DFT results

zincblende silicon carbide, H_C center, charge state +3, free-carrier scattering neglected; r²SCAN + T-matrix and Boltzmann transport (remark: this method missed its lab check on dopants that give free carriers; the defect's scattering is probably a little low; rough, as an atom is too loosely held to be harmonic); lattice thermal conductivity at 300 K (1e17 defects/cm³): 501 W/(m K); lattice thermal conductivity at 300 K (1e18 defects/cm³): 475 W/(m K); lattice thermal conductivity at 300 K (1e19 defects/cm³): 365 W/(m K); lattice thermal conductivity at 300 K (1e20 defects/cm³): 180 W/(m K)